DFT results

orthorhombic AgInSeTe in I2$_{1}$2$_{1}$2$_{1}$, #24 / DFT-HSE06 / theoretical E$_{gap}$: 0.97 eV
hexagonal Sn$_{2}$ZnN in P6$_{3}$/mmc, #194, using the Ti$_{2}$ZnN cell parameters / DFT-r2SCAN / lowest q = 0 optical phonon frequency ν$_{opt}$ (minus sign if imaginary): 62.07 cm^-1
Ti4CN in I-4m2 / DFT-PBEsol / out-of-plane (c-axis) ρλ product: 14.67 10⁻¹⁶ Ω m²
La8Se11S in Pm / DFT (LDA) (remark: doubtful: it includes the strain energy of another functional's geometry) / ΔH$_{f}$: -2.06 eV/atom
orthorhombic Ra$_{3}$CaO$_{4}$ in Cmmm, #65 / PET-MAD-S 1.6+D3(BJ) (machine-learned potential) / arithmetic mean of the Voigt and Reuss shear moduli: 27.61 GPa / Hill-averaged Young's modulus: 73.59 GPa / ν$_{VRH}$: 0.333 / longitudinal acoustic velocity (polycrystalline average): 3.752 km/s / aggregate shear-wave velocity V$_{S}$: 1.879 km/s / θ$_{D}$ from the mean sound velocity: 228.3 K
trigonal TaWS$_{3}$Se in P3m1, #156 / revTPSS / theoretical E$_{gap}$: 0.00 eV
SrLaAuGa in F-43m / DFT (LDA) / theoretical E$_{gap}$: 0.00 eV
rhombohedral Ge$_{7}$S$_{3}$Se$_{4}$ in R3m, #160 / optPBE-vdW / electron effective mass: 0.16 m_0